According to DFT (r2SCAN), Ag on Ga's site in CuAu-I ordered InGaAs2 [P-4m2] (In and Ga in alternate (001) planes (the real alloy is mostly random), charge -2, atom: Ga with 4 As at 2.41 to 2.50 Å, 4.2 Å from the defect) has a QTAIM atomic charge of Ga in the ground state of 0.67 e and a defect-induced change in the Bader charge on gallium of -0.01 e.

At the hybrid DFT (HSE06) level, the Al_Ge-Al_Ge associate in rutile GeO2 (charge 0, spin 1, about Cs symmetry, nucleus: Al with 6 O at 1.85 to 2.02 Å, part of the defect, 2.02 Å from the atom with the most spin) (remark: the isotropic part lacks core polarization) shows an isotropic component of the aluminum-27 hyperfine interaction of -6.85 MHz and a b(²⁷Al) = (A_∥ − A_iso)/2 of 0.51 MHz.

At the RPBE ΔSCF on r²SCAN+rVV10 geometries level, an F atom (in F5W; bonded to W; F-W 1.89 Å) of the adsorbed product of the step WF6 → WF5* + F* on adsorbate-free Rh(111) (surface coverage 1.01 nm⁻²) (remark: not checked against measurements; the product may have lower forms; a charge-transfer final state, so the main line may lie higher) shows a ΔBE(F 1s) vs. F bonded to W in WF6(g) (adsorbate-free surface work function Φ added) of -4.83 eV.

According to rev-vdW-DF2, the reaction SiCH3* → CH3* + Si* on Si-terminated TaSi2(10-12) precovered with 11.8 Si per nm² (slab area 1.53 × 10⁻¹⁴ cm² per cell) (remark: not checked against measurements; the surface itself rearranges) has a surface reaction energy ΔE, each adsorbate in its own cell of -0.40 eV.